First-principles data

| compound | space group | method | net spin moment [Bohr magnetons per atom] |
|---|---|---|---|
| CuAlSiSe4 | I-4 | hybrid DFT (HSE06) | 0.00 |
| Al3 Pt1 Sc2 | R-3m, #166 | DFT (r2SCAN) | 0.00 |
| beta-hafnium nitride chloride | - | DFT (PBE) | 0.00 |
| Au1 Li1 Mg1 Sn1 | F-43m, #216 | DFT (r2SCAN) | 0.00 |
| Br2 Cl1 Cs1 Pb1 | P4/mmm, #123 | r2SCAN+rVV10 | 0.00 |
| As1 Ir1 S1 | Pca2_1, #29 | DFT (PBE) | 0.00 |
| Ir2 P2 Th1 | P3_121, #152 | DFT (PBE) | 0.00 |
| SnSe (tin monoselenide) | Cmcm, #63 | HSEsol | 0.00 |
| B4 C2 La1 | I4/mmm, #139 | DFT (r2SCAN) | 0.00 |
| Lu2MnPt2 | C2/c | DFT (r2SCAN) | 0.00 |
| F6 Mn2 Na1 | Pmn2_1, #31 | DFT (r2SCAN) | 1.00 |
| Ga1 Ir1 Na1 O5 | C2/c, #15 | r2SCAN+rVV10 | 0.00 |
| As1 Cr1 O1 Th1 | P4/nmm, #129 | DFT (r2SCAN) | 0.00 |
| Rb2AgCuBr6 | I4/mmm | r2SCAN+rVV10 | 0.00 |
| Ag4 Na2 S3 | C2/m, #12 | DFT (r2SCAN) | 0.00 |
| Cs2TiF6 (cesium hexafluorotitanate) | P-3m1, #164 | DFT (PBE) | 0.00 |
| K2SiO3 (potassium metasilicate) | Cmcm, #63 | r2SCAN+rVV10 | 0.00 |
| Au1 F8 K2 Mn1 | C2/m, #12 | HSE06+D3 | 0.00 |
| B3 C4 Lu4 Ni2 | I4/mmm, #139 | DFT (r2SCAN) | 0.00 |
| C1 N1 Na3 O1 | R3m, #160 | DFT (r2SCAN) | 0.00 |
| Li2CoFe3O8 | P2/c | DFT (r2SCAN) | 0.07 |
| As3 Cu1 Sr2 Zn2 | P6_3/mmc, #194 | hybrid DFT (HSE06) | 0.00 |
| WB | P-6m2 | DFT (PBE) | 0.00 |
| Cl1 Re3 S2 Te2 | P-1, #2 | r2SCAN+rVV10 | 0.00 |